Calculations on Ni$_3$Ru$_2$ [Immm] with PET-OMat-S (machine-learned potential) yield a G$_{VRH}$ of 101.3 GPa, a polycrystalline Young's modulus (Hill) of 264.9 GPa, a ν (Hill average) of 0.307, a polycrystalline longitudinal elastic wave velocity v$_l$ of 5.900 km/s, a transverse acoustic velocity v$_T$ in polycrystalline form of 3.113 km/s and a Θ$_D$ (elastic) of 452.4 K. Calculations on Ba2Cu2ZnO2S2 [I4/mmm] with PBEsol yield a G$_{VRH}$ of 45.40 GPa, a polycrystalline Young's modulus (Hill) of 115.5 GPa, a single-crystal elastic constant C11 of 159.5 GPa, a single-crystal elastic constant C12 of 73.60 GPa and a single-crystal elastic constant C13 of 54.43 GPa. Calculations on FrKNaSb [P-3m1] (on the lattice of FrRbNaSb) with PET-MAD-S 1.6+D3(BJ) (machine-learned potential) yield a G$_{VRH}$ of 8.99 GPa, a polycrystalline Young's modulus (Hill) of 20.67 GPa, a single-crystal elastic constant C11 of 24.91 GPa, a single-crystal elastic constant C12 of 5.56 GPa, a single-crystal elastic constant C13 of 4.13 GPa and a single-crystal elastic constant C33 of 14.36 GPa. With MACE-MPA-0 (machine-learned potential), we obtain for NiCsF$_3$ [Pm$\bar{3}$m] (remark: not the ground state) a G$_{VRH}$ of 29.85 GPa, a polycrystalline Young's modulus (Hill) of 75.10 GPa, a highest phonon frequency at q = 0 for the cell used in the calculation of 338.7 cm-1, a ν (Hill average) of 0.258, a polycrystalline longitudinal elastic wave velocity v$_l$ of 4.128 km/s and a transverse acoustic velocity v$_T$ in polycrystalline form of 2.357 km/s. Calculations on CoS$_2$O$_7$ [P$\bar{1}$] with PET-OMat-S (machine-learned potential) yield a G$_{VRH}$ of 18.67 GPa, a polycrystalline Young's modulus (Hill) of 48.18 GPa, a ν (Hill average) of 0.290, a polycrystalline longitudinal elastic wave velocity v$_l$ of 4.786 km/s, a transverse acoustic velocity v$_T$ in polycrystalline form of 2.602 km/s and a Θ$_D$ (elastic) of 357.3 K. Calculations on AgCu2PS4 [I-42m] with r²SCAN yield a G$_{VRH}$ of 24.94 GPa, a polycrystalline Young's modulus (Hill) of 67.64 GPa, a single-crystal elastic constant C11 of 105.0 GPa, a single-crystal elastic constant C12 of 71.28 GPa and a single-crystal elastic constant C13 of 65.83 GPa. With SevenNet-0 (machine-learned potential), we obtain for cubic perovskite CuLaO$_3$ a G$_{VRH}$ of 74.05 GPa, a polycrystalline Young's modulus (Hill) of 195.0 GPa, a single-crystal elastic constant C11 of 290.7 GPa, a single-crystal elastic constant C12 of 120.8 GPa, a single-crystal elastic constant C44 of 67.56 GPa and a ν (Hill average) of 0.317. Calculations on OsFe$_2$B$_3$ [R32] with PET-OMat-S (machine-learned potential) yield a G$_{VRH}$ of 158.6 GPa, a polycrystalline Young's modulus (Hill) of 403.8 GPa, a single-crystal elastic constant C11 of 451.6 GPa, a single-crystal elastic constant C12 of 184.5 GPa, a single-crystal elastic constant C13 of 209.4 GPa and a single-crystal elastic constant C33 of 587.2 GPa. Calculations on HfSi3C4 [Amm2] with MACE-MPA-0 (machine-learned potential) yield a G$_{VRH}$ of 48.37 GPa, a polycrystalline Young's modulus (Hill) of 132.9 GPa, a ν (Hill average) of 0.374, a polycrystalline longitudinal elastic wave velocity v$_l$ of 6.678 km/s, a transverse acoustic velocity v$_T$ in polycrystalline form of 2.996 km/s and a Θ$_D$ (elastic) of 439.8 K. With MACE-MPA-0 (machine-learned potential), we obtain for EuMgSb [I4/mmm] a G$_{VRH}$ of 23.07 GPa, a polycrystalline Young's modulus (Hill) of 58.45 GPa, a single-crystal elastic constant C11 of 72.12 GPa, a single-crystal elastic constant C12 of 41.37 GPa, a single-crystal elastic constant C13 of 16.21 GPa and a single-crystal elastic constant C33 of 85.05 GPa. Calculations on Ni7Pd2 [P-62m] with EAM (force field) yield a G$_{VRH}$ of 26.32 GPa, a polycrystalline Young's modulus (Hill) of 74.22 GPa, a single-crystal elastic constant C11 of 198.1 GPa, a single-crystal elastic constant C12 of 127.6 GPa, a single-crystal elastic constant C13 of 79.65 GPa and a single-crystal elastic constant C33 of 264.4 GPa. Calculations on Cu2HgSiSeTe3 [Cm] with SevenNet-0 (machine-learned potential) yield a G$_{VRH}$ of 11.43 GPa, a polycrystalline Young's modulus (Hill) of 31.75 GPa, a ν (Hill average) of 0.389, a polycrystalline longitudinal elastic wave velocity v$_l$ of 3.179 km/s, a transverse acoustic velocity v$_T$ in polycrystalline form of 1.356 km/s and a Θ$_D$ (elastic) of 151.5 K. Calculations on Sn$_3$AlLa$_{12}$ [P4/mmm] with MACE-MPA-0 (machine-learned potential) yield a G$_{VRH}$ of 23.46 GPa, a polycrystalline Young's modulus (Hill) of 58.37 GPa, a single-crystal elastic constant C11 of 58.20 GPa, a single-crystal elastic constant C12 of 28.33 GPa, a single-crystal elastic constant C13 of 27.57 GPa and a single-crystal elastic constant C33 of 58.50 GPa. Calculations on V6AlSn [Pm-3] with SevenNet-0 (machine-learned potential) yield a G$_{VRH}$ of 45.66 GPa, a polycrystalline Young's modulus (Hill) of 123.8 GPa, a single-crystal elastic constant C11 of 198.9 GPa, a single-crystal elastic constant C12 of 115.8 GPa, a single-crystal elastic constant C44 of 48.62 GPa and a ν (Hill average) of 0.356. With PET-MAD-S 1.6 (machine-learned potential), we obtain for Ag$_3$Mg$_4$Ge [R$\bar{3}$m] a G$_{VRH}$ of 22.55 GPa, a polycrystalline Young's modulus (Hill) of 60.52 GPa, a single-crystal elastic constant C11 of 112.5 GPa, a single-crystal elastic constant C12 of 47.93 GPa, a single-crystal elastic constant C13 of 32.54 GPa and a single-crystal elastic constant C33 of 123.5 GPa. Calculations on C$_{20}$H$_{12}$F$_2$N$_4$O$_4$ [Cc] with SevenNet-l3i5+D3(BJ) (machine-learned potential) yield a G$_{VRH}$ of 4.40 GPa, a polycrystalline Young's modulus (Hill) of 11.87 GPa and a ν (Hill average) of 0.348. With PET-OMat-S (machine-learned potential), we obtain for MoV$_4$Hf [Cmmm] a G$_{VRH}$ of 42.60 GPa, a polycrystalline Young's modulus (Hill) of 117.4 GPa, a ν (Hill average) of 0.378, a polycrystalline longitudinal elastic wave velocity v$_l$ of 4.998 km/s, a transverse acoustic velocity v$_T$ in polycrystalline form of 2.215 km/s and a Θ$_D$ (elastic) of 300.2 K. With PBEsol, we obtain for MnMg$_3$O$_4$ [Cmmm] a G$_{VRH}$ of 99.70 GPa, a polycrystalline Young's modulus (Hill) of 247.3 GPa, a maximum site-projected spin moment of 4.212 μ_B, a ν (Hill average) of 0.240, a polycrystalline longitudinal elastic wave velocity v$_l$ of 8.426 km/s and a transverse acoustic velocity v$_T$ in polycrystalline form of 4.926 km/s. Calculations on Pd$_2$CoIrSc$_4$ [R$\bar{3}$m] with MACE-MPA-0 (machine-learned potential) yield a G$_{VRH}$ of 43.67 GPa, a polycrystalline Young's modulus (Hill) of 117.0 GPa, a single-crystal elastic constant C11 of 181.8 GPa, a single-crystal elastic constant C12 of 95.00 GPa, a single-crystal elastic constant C13 of 89.05 GPa and a single-crystal elastic constant C33 of 187.4 GPa. With MACE-MPA-0 (machine-learned potential), we obtain for Ca$_3$SO$_6$ [R$\bar{3}$] a G$_{VRH}$ of 62.00 GPa, a polycrystalline Young's modulus (Hill) of 160.1 GPa, a single-crystal elastic constant C11 of 227.6 GPa, a single-crystal elastic constant C12 of 81.82 GPa, a single-crystal elastic constant C13 of 75.49 GPa and a single-crystal elastic constant C33 of 230.7 GPa. With SevenNet-l3i5 (machine-learned potential), we obtain for Ni$_2$VZrGe$_4$ [P4mm] a G$_{VRH}$ of 52.98 GPa, a polycrystalline Young's modulus (Hill) of 138.5 GPa, a single-crystal elastic constant C11 of 192.2 GPa, a single-crystal elastic constant C12 of 104.2 GPa, a single-crystal elastic constant C13 of 81.58 GPa and a single-crystal elastic constant C33 of 164.1 GPa. Calculations on MgZn2Se3 [P-3m1] with MACE-MPA-0 (machine-learned potential) yield a G$_{VRH}$ of 35.62 GPa, a polycrystalline Young's modulus (Hill) of 90.87 GPa, a single-crystal elastic constant C11 of 117.2 GPa, a single-crystal elastic constant C12 of 44.96 GPa, a single-crystal elastic constant C13 of 40.96 GPa and a single-crystal elastic constant C33 of 119.4 GPa. With PBEsol, we obtain for Hg$_2$Cd$_2$STe$_3$ [P3m1] a G$_{VRH}$ of 12.91 GPa, a polycrystalline Young's modulus (Hill) of 35.26 GPa, a single-crystal elastic constant C11 of 60.68 GPa, a single-crystal elastic constant C12 of 37.44 GPa, a single-crystal elastic constant C13 of 30.60 GPa and a single-crystal elastic constant C33 of 75.29 GPa. Calculations on SrAgAl [P-62m] with PET-MAD-S 1.6 (machine-learned potential) yield a G$_{VRH}$ of 23.69 GPa, a polycrystalline Young's modulus (Hill) of 60.48 GPa, a single-crystal elastic constant C11 of 64.16 GPa, a single-crystal elastic constant C12 of 30.93 GPa, a single-crystal elastic constant C13 of 33.24 GPa and a single-crystal elastic constant C33 of 87.79 GPa. With PET-OMat-S (machine-learned potential), we obtain for MgSn$_2$Pb$_2$Te$_5$ [R3m] a G$_{VRH}$ of 18.55 GPa, a polycrystalline Young's modulus (Hill) of 48.02 GPa, a single-crystal elastic constant C11 of 59.42 GPa, a single-crystal elastic constant C12 of 23.87 GPa, a single-crystal elastic constant C13 of 31.70 GPa and a single-crystal elastic constant C33 of 56.39 GPa. With PET-OMat-S (machine-learned potential), we obtain for IrCaSr$_2$S$_6$ [P2$_1$/c] a G$_{VRH}$ of 19.26 GPa, a polycrystalline Young's modulus (Hill) of 51.18 GPa, a ν (Hill average) of 0.329, a polycrystalline longitudinal elastic wave velocity v$_l$ of 4.175 km/s, a transverse acoustic velocity v$_T$ in polycrystalline form of 2.109 km/s and a Θ$_D$ (elastic) of 247.5 K. Calculations on Al$_4$Ga$_2$P$_3$Sb$_3$ [Pmm2] with PET-MAD-S 1.6 (machine-learned potential) yield a G$_{VRH}$ of 35.59 GPa, a polycrystalline Young's modulus (Hill) of 89.78 GPa, an energy relative to the P$\bar{4}$m2 ordering with 22% unlike pairs of 0.098 meV per atom, a ν (Hill average) of 0.261, an empirically estimated Vickers hardness of 5.374 GPa and a polycrystalline longitudinal elastic wave velocity v$_l$ of 5.266 km/s. Calculations on SnV$_3$C [Cmcm] with PET-OMAD-S (machine-learned potential) yield a G$_{VRH}$ of 68.97 GPa, a polycrystalline Young's modulus (Hill) of 180.0 GPa, a ν (Hill average) of 0.305, a polycrystalline longitudinal elastic wave velocity v$_l$ of 5.888 km/s, a transverse acoustic velocity v$_T$ in polycrystalline form of 3.120 km/s and a Θ$_D$ (elastic) of 438.3 K. Calculations on Co$_3$Mn$_2$Si [P6$_3$/mmc] with MACE-MPA-0 (machine-learned potential) yield a G$_{VRH}$ of 79.13 GPa, a polycrystalline Young's modulus (Hill) of 202.3 GPa, a single-crystal elastic constant C11 of 280.3 GPa, a single-crystal elastic constant C12 of 100.1 GPa, a single-crystal elastic constant C13 of 93.03 GPa and a single-crystal elastic constant C33 of 241.1 GPa. Calculations on Cr$_5$Re [Cmmm] with SevenNet-l3i5 (machine-learned potential) yield a G$_{VRH}$ of 73.57 GPa, a polycrystalline Young's modulus (Hill) of 199.3 GPa, a ν (Hill average) of 0.354, a polycrystalline longitudinal elastic wave velocity v$_l$ of 5.687 km/s, a transverse acoustic velocity v$_T$ in polycrystalline form of 2.701 km/s and a Θ$_D$ (elastic) of 392.5 K. Calculations on Cd$_3$Pu [Pm$\bar{3}$m] with PET-OMat-S (machine-learned potential) (remark: not the ground state) yield a G$_{VRH}$ of 11.48 GPa, a polycrystalline Young's modulus (Hill) of 31.30 GPa, a highest phonon frequency at q = 0 for the cell used in the calculation of 105.3 cm-1 and a ν (Hill average) of 0.363. Calculations on Ga$_2$Mg$_2$O$_5$ [P6$_3$/mmc] with MACE-MPA-0 (machine-learned potential) yield a G$_{VRH}$ of 43.21 GPa, a polycrystalline Young's modulus (Hill) of 118.2 GPa, a single-crystal elastic constant C11 of 212.6 GPa, a single-crystal elastic constant C12 of 157.3 GPa, a single-crystal elastic constant C13 of 94.03 GPa and a single-crystal elastic constant C33 of 233.3 GPa.